GST-225 (space group #2) by LAK (remark: doubtful: it includes the strain energy of another functional's geometry) -> formation energy from the elements 0.11 eV atom⁻¹ [observed: Ge2Sb2Te5 (layered tetradymite-like, P-3m1): formation enthalpy -96.16 kJ/mol (298 K, silver-saturated, extrapolated from 455-505 K, EMF of galvanic cells)]
HfScW₂V₂ (space group #44) by PBEsol -> formation energy from the elements 0.02 eV atom⁻¹
scheelite-type lutetium orthovanadate (space group #88) by PBE (remark: doubtful: it includes the strain energy of another functional's geometry) -> formation energy from the elements -2.95 eV atom⁻¹
Bi2Sb2Se3Te3 (space group Cm), sheet, 1 layer by PBE+D3(BJ) -> formation energy from the elements -0.15 eV atom⁻¹
Rb₃AuGe₄ (space group #59) by PBEsol -> formation energy from the elements -0.26 eV atom⁻¹
hafnia (space group #137) by PBEsol -> formation energy from the elements -3.63 eV atom⁻¹ [observed: HfO2 (phase not stated): formation enthalpy -1120 kJ/mol, or -3.87 eV/atom (298 K)]
Au₃Ag (space group #12) by MACE-MPA-0 (machine-learned potential) -> formation energy from the elements -0.04 eV atom⁻¹
PdNb₂S₆, isolated sheet by r2SCAN (remark: doubtful: it includes the strain energy of another functional's geometry) -> formation energy from the elements -0.97 eV atom⁻¹
MoIr (space group P-6m2) by PBEsol (remark: doubtful: it includes the strain energy of another functional's geometry) -> formation energy from the elements -0.19 eV atom⁻¹
ScInN₂ (space group #59) by rSCAN (remark: doubtful: it includes the strain energy of another functional's geometry) -> formation energy from the elements -1.02 eV atom⁻¹
HfZrTiN₃ (space group #156) by r2SCAN -> formation energy from the elements -1.90 eV atom⁻¹
collapsed tetragonal Ca122 by PBEsol -> formation energy from the elements -0.58 eV atom⁻¹
Hf₂GeSiO₈ (space group #12) by r2SCAN -> formation energy from the elements -3.01 eV atom⁻¹
LiGaSeS (space group #8) by PET-OMAD-S (machine-learned potential) -> formation energy from the elements -0.85 eV atom⁻¹
ZrSiS (space group P4/nmm) by PBEsol (remark: doubtful: it includes the strain energy of another functional's geometry) -> formation energy from the elements -1.35 eV atom⁻¹
ZnCd₄S₄Se (space group #8) by PET-MAD-S 1.6 (machine-learned potential) -> formation energy from the elements -0.84 eV atom⁻¹
Rb2Cu2Cl3Br3 (space group Cm) by PET-OMat-S (machine-learned potential) -> formation energy from the elements -1.13 eV atom⁻¹
Mo2S3Se (space group P21/m) by optB88-vdW -> formation energy from the elements -0.96 eV atom⁻¹
In2GaAl3P6 (space group P31m) by PBE -> formation energy from the elements -0.44 eV atom⁻¹
GaAlTe₂ (space group #156), isolated sheet, 1-layer-thick film by PBE+D3 (remark: doubtful: it includes the strain energy of another functional's geometry) -> formation energy from the elements -0.31 eV atom⁻¹
BaNCSCl (space group #11) by optB88-vdW -> formation energy from the elements -1.34 eV atom⁻¹
Cd₂AlGa₃Se₈ (space group #5) by LDA (remark: doubtful: it includes the strain energy of another functional's geometry) -> formation energy from the elements -0.63 eV atom⁻¹
WMo₃S₈ (space group #6) by PBE+D3(BJ) -> formation energy from the elements -0.99 eV atom⁻¹
FeBi₂Se₄ (space group #166), isolated sheet, 1-layer-thick film by rev-vdW-DF2 -> formation energy from the elements -0.18 eV atom⁻¹
TaNb₃Ge₂Se₂ (space group #5) by PET-MAD-S 1.6 (machine-learned potential) -> formation energy from the elements -0.55 eV atom⁻¹
ScInO3 (space group P-3m1) by r2SCAN (remark: doubtful: it includes the strain energy of another functional's geometry) -> formation energy from the elements -2.70 eV atom⁻¹
CoTe2 (space group P-3m1) by LDA (remark: doubtful: it includes the strain energy of another functional's geometry) -> formation energy from the elements -0.27 eV atom⁻¹ [observed: CoTe2 (Pnnm): formation enthalpy -19.5 kcal/mol (measured at 603-723 K, corrected to 298 K with estimated heat capacity change, emf cell)]
CsAg₃S₂ (space group #12) by r2SCAN -> formation energy from the elements -0.53 eV atom⁻¹
SrCaBa₂Zr₄O₁₂ (space group #139) by MACE-MPA-0 (machine-learned potential) -> formation energy from the elements -3.33 eV atom⁻¹
AlGa₅NP₂As₃ (space group #8) by LDA -> formation energy from the elements -0.36 eV atom⁻¹
C54 TiSi2 (space group Fddd) by LDA (remark: doubtful: it includes the strain energy of another functional's geometry) -> formation energy from the elements -0.62 eV atom⁻¹ [observed: formation enthalpy -42.9 kcal/mol, or -0.62 eV/atom (orthorhombic)]
NbMoS₄ (space group #12), isolated sheet, 1-layer-thick film by PBE+D3(BJ) -> formation energy from the elements -0.98 eV atom⁻¹